Calculated properties

At the vdW-DF-cx level, Te substituting for S in 1T-VS2 (space group P-3m1) (1 in 18) shows a density of states N(E) averaged over approximately E$_F$ ± 0.4 eV of 0.640 states/eV per atom.
At the r2SCAN meta-GGA level, the Zn$_{\mathrm{Pt}}$ defect in orthorhombic PtSi (1 in 16) shows a density of states N(E) averaged over approximately E$_F$ ± 0.4 eV of 0.253 states/eV per atom.
At the DFT (PBE) level, the Ga$_{\mathrm{Pt}}$ defect (next to 8 Al, 2 Cu, 1 Ni and 3 Pt) in Al$_4$CuNiPt$_2$ (space group C2) (1 in 8) shows a density of states N(E) averaged over approximately E$_F$ ± 0.4 eV of 0.298 states/eV per atom.
At the DFT (PBE) level, NiCo$_5$Fe$_6$ (space group Pmmm) shows a density of states N(E) averaged over approximately E$_F$ ± 0.4 eV of 0.836 states/eV per atom, a spin polarisation near the Fermi level of -63.07 % and a largest local spin magnetic moment μ$_{spin}$ of 2.812 μB.
According to DFT-LDA, NbWS3Te (space group P3m1) (remark: doubtful) has a density of states N(E) averaged over approximately E$_F$ ± 0.4 eV of 0.483 states/eV per atom.
According to PBE+D4, the In$_{\mathrm{Al}}$ defect (site 1 of 4) in Al$_7$Cu (space group C2/m) (1 in 21) (remark: doubtful: the cell isn't fully relaxed) has a density of states N(E) averaged over approximately E$_F$ ± 0.4 eV of 0.365 states/eV per atom.
At the DFT (PBEsol) level, delta-CuTi (space group P4/mmm) shows a density of states N(E) averaged over approximately E$_F$ ± 0.4 eV of 1.153 states/eV per atom.
At the WC level, the Hf$_{\mathrm{Ge}}$ defect (next to 6 S) in GeSSe (space group P$\bar{3}$m1) (1 in 8) shows a density of states N(E) averaged over approximately E$_F$ ± 0.4 eV of 0.226 states/eV per atom.